According to revTPSS, hexagonal Al2CN2O2 in P6_3/mmc, No. 194 has a hole conductivity effective mass (directional harmonic mean) of 1.357 m_e. According to MACE-MPA-0 (machine-learned potential), tetragonal In4BAs5 in I-4, No. 82 has a formation energy of -0.08 eV atom⁻¹. At the optB86b-vdW level, B3AsPSb in Cm (remark: doubtful: it includes the strain energy of another functional's geometry) shows a ΔE_mix vs. Imm2 B3As2Sb and Imm2 B3P2Sb of 3.402 meV per atom. According to PBEsol, ZrTaNbRu3 in P4mm has a K0 of 224 GPa. At the PBEsol level, orthorhombic Na2HgBrCl3 in Amm2, No. 38 shows a CBM effective mass of 0.43 m_e. According to r2SCAN0, trigonal MgAs2O6 in P-31m, No. 162 has a computed Eg^dir of 6.756 eV. At the SCAN level, cubic TiFeIrIn in F-43m, No. 216 shows a volume per atom of 14.5 Å³ per atom. At the HSE06 level, trigonal SrMgCd2Zn2 in P-3m1, No. 164 shows a computed band gap of 0.00 eV. According to optB88-vdW, Rb2KInBr4 in P2/m (remark: doubtful: it includes the strain energy of another functional's geometry) has a formation energy of -1.78 eV atom⁻¹. At the HSE06 level, orthorhombic In3SbP2As2 in Amm2, No. 38 (keeping the In3GaP2As2 lattice) shows a D(E) averaged from about 0.2 eV below to about 0.2 eV above EF of 0.192 states/eV per atom. At the MS0 level, tetragonal Ag2ZnSiTe4 in I-4, No. 82 shows a formation energy of -0.18 eV atom⁻¹. At the PBEsol level, cubic LiHfRhSi in F-43m, No. 216 (remark: doubtful) shows a hole conductivity effective mass (directional harmonic mean) of 0.910 m_e.